DFT results

InGaAl2Bi3As (Cm, No. 8) by Meep, on r²SCAN => extinction ratio of the wire-grid polariser at a wavelength of 365 nm 63.8 dB, 365 nm transmittance as a wire-grid polarizer 58 %
Fe3Ru3Al4Si6 (P-4n2, No. 118) by DFT-HSE06 => calculated band gap Eg 1.19 eV
UCo (I2_13, No. 199), (110) facet, NSP calculation by DFT-r2SCAN => vacuum work function 3.37 eV
Cs2NaSn3Sb3 (P3m1, No. 156), temperature: 300 by derived from AMSET without the carriers' screening of phonons (r²SCAN's bands fitted to HSE06's, with spin-orbit coupling), and from the phonons' Boltzmann equation (r²SCAN+rVV10) => ZT_max (n-type, T = 600 K, κph scaled from 300 K) 1.85
Tb2MgNi6Al8Si (Cmmm) by DFT-PBEsol (remark: 4f moments left out) => net magnetization 0.00 μB/atom
Ga8ON7 (P3m1, No. 156) by DFT-r2SCAN => smallest principal value of ħω_p 1.65 eV, ratio of the second-largest to the largest principal plasma energy 1, flat-surface solar absorptance 75 %, visible light transmittance of a film 10 nm thick 95 %, plasmonic quality factor −ε1/ε2 at 633 nm 0.00, spectral reflectance at 633 nm 5 %
Sc3Pt2AuSnSb2 (P3m1, No. 156), (01-12) facet by DFT-r2SCAN (remark: may be polar) => γ_surf 1.38 J m-2
Sr7LaSi16 (P6/mmm, No. 191) by r²SCAN+rVV10 => spectral width of the transparent region above the lowest plasmon frequency 0.00 eV, spectral bandwidth of optical hyperbolicity 0.00 eV, C* (CIE L*C*h) 31, perceptual lightness L* 78, a* 6, b* 30